We ran DFT-HSE06 on the ZnZr2N(001) surface (Cmcm, No. 63) (6.6 Å film) and found that its work function is 3.5 eV.

When the Rb_Ba defect (6-fold site) in barium orthovanadate (Ba3V2O8) (R-3m, No. 166) (1 in 6) is calculated with ωB97X, the computed widest gap near the Fermi level is 4.967 eV, the computed gap between filled and empty levels is 0.000 eV, the net spin moment of the cell is 1 μB and the largest spin moment on one atom is 0.376 μB. Experimentally, undoped Ba3V2O8 (rhombohedral, R-3m) has an optical gap of 4.0 eV (fundamental absorption boundary, optical absorption).

We ran r2SCAN-L on the neutral Cu_i defect in Ge5Si9C2 (Pmm2, No. 25) (32-atom cell, from the pure elements) (remark: doubtful: it includes the strain energy of another functional's geometry) and found that its formation energy is 1.9 eV.

We ran DFT-r2SCAN on Al5P2As3 (C2, No. 5) and found that its volume is 22 Å³/atom.

When Zn4Rh4NbHf15 (I4mm, No. 107) is calculated with DFT-r2SCAN, the lattice constant a is 6.501 Å and the lattice constant c is 21.48 Å.

We ran r2SCAN+D3(BJ) on the neutral V_La defect (site 1 of 2) in LuY3La2O9 (P3m1, No. 156) (45-atom cell) and found that its net spin moment of the cell is 3 μB and its largest spin moment on one atom is 0.414 μB.

We ran r2SCAN+rVV10 on the neutral H_i defect in Ni8Ge (I4/mmm, No. 139) (27-atom cell) and found that its density of states within about 0.4 eV of the Fermi level is 0.989 states/eV per atom, its net spin moment of the cell is 11.34 μB and its largest spin moment on one atom is 0.601 μB.

We ran DFT-r2SCAN on the F_O defect (next to 1 P) in VY2PO8 (I-4m2, No. 119) (1 in 24) and found that its substitution energy is 1.1 eV.